DFT results

bare CoSi2(111), ending in a Si-Co-Si trilayer, surface Si atom (bonded to H, 3 Co and 3 Si; level with the adsorbate-free surface's top heavy atom) beside reacted GeH4 (split into GeH2 (on Co and Si) and 2 × H (on Si)), coverage 0.91 per nm²; r2SCAN on r2SCAN+rVV10 geometries (remark: other products may be lower); Bader atomic charge q(Si) in the electronic ground state 1.00 e; final-state Bader charge of Si, including the core-hole charge -0.05 e
bare Si(100), with buckled dimers (p(2×2)), surface Si atom (bonded to 3 Si, and to O of the adsorbate; 0.3 Å below the adsorbate-free surface's top heavy atom) beside reacted SOCl2 (split into OS (on Si) and 2 × Cl (on Si)), coverage 0.85 per nm²; r2SCAN on r2SCAN+rVV10 geometries (remark: other products may be lower); Bader atomic charge q(Si) in the electronic ground state 0.77 e; final-state Bader charge of Si, including the core-hole charge -0.24 e